r2SCAN run on interstitial Mo in amorphous As2Se3, for q = +3, averaged over cells with only the lowest-energy site of each counted (remark: this method missed its lab check; a learned potential made the glass; the guest binds to a flaw of the glass in some cells) finished: separation of the molybdenum atom from its closest neighbor = 2.41 angstrom
PBEsol run on Pt (platinum) (Fm-3m, No. 225), substitutional Mo on the Pt site at the 1/2⟨110⟩ 60° dislocation, b = 1/2⟨110⟩, line direction ⟨110⟩, slip plane (111), defect spacing of 8.3 Å along the line finished: Mo nearest-neighbour distance in bulk = 2.73 angstrom, q_Löwdin(Mo), bulk = 0.22 e
r2SCAN run on interstitial Mo in amorphous Y2Si2O7, for q = +3, averaged over cells with only the lowest-energy site of each counted (remark: this method missed its lab check; a learned potential made the glass) finished: separation of the molybdenum atom from its closest neighbor = 2.06 angstrom